According to r²SCAN, Ta2Ni3CuGa2 in Pn-3m has a density of 11.68 g/cm³, an energy above competing phases of 83 meV/atom, a cohesive energy of 5.20 eV/atom and a states at Fermi level of 0.37 per eV per atom.

At the r²SCAN level, TiOs3O8 in Immm (remark: the magnetic order is undecided) shows a magnetic moment of 0.04 μB/atom.

According to r²SCAN, monoclinic HfGe<sub>2</sub>N<sub>4</sub> in #10 has a magnetic moment of 0.00 μB/atom.

At the r²SCAN level, monoclinic CuLa<sub>3</sub>O<sub>4</sub>N in #12 shows a volume of 15.2 Å³/atom.